First-principles data

RbLiTeCl6 (space group P312)
functional: HISS
lowest optical phonon frequency at Γ (imaginary shown as negative): 43.00 1/cm